First-principles data

| formula | symmetry | system | method | remark | result |
|---|---|---|---|---|---|
| Ru interstitial in hydrogenated amorphous silicon carbonitride (a-SiCN:H, 21 at.% H) | - | averaged over the lowest-energy site in each cell | PBEsol on r2SCAN geometries | not checked against measurements; the glass is a bond-switching model; the guest binds to a flaw of the glass in some cells; this method may prefer other sites; charge or spin leaves the guest in some cells; an electronic state is unsure; inside a band | E(+4/+3) - E$_{VBM}$ -1.35 eV |
| alpha-quartz SiO$_{2}$ | - | Ir substitutional on Si | r2SCAN with HSE06 band edges | spin-orbit coupling matters here, and is left out; less sure for a partly filled d or f shell; the host's gap may be too narrow | E(+1/0) - E$_{VBM}$ 2.46 eV; E$_{CBM}$ - E(+1/0) 5.33 eV; E(0/−1) - E$_{VBM}$ 4.47 eV; E$_{CBM}$ - E(0/−1) 3.33 eV |
| h-BN | P63/mmc | interstitial Au | r2SCAN+rVV10 with HSE06 band edges | a lower state may be missing; spin-orbit coupling matters here, and is left out; less sure for a partly filled d or f shell; the host's gap may be too narrow | E(+1/0) - E$_{VBM}$ 3.17 eV; E$_{CBM}$ - E(+1/0) 2.35 eV; E(0/−1) - E$_{VBM}$ 3.48 eV; E$_{CBM}$ - E(0/−1) 2.03 eV |
| an adatom of Li on free-standing monolayer 1T-SnS2 | - | - | rev-vdW-DF2 | a shallow level, mostly set by the cell's size; depends on the cell's size; such values missed their lab check | E(+1/0) - E$_{VBM}$ 1.10 eV; E$_{CBM}$ - E(+1/0) 0.39 eV; position of the +1/0 defect transition level relative to E$_{vac}$ -5.85 eV |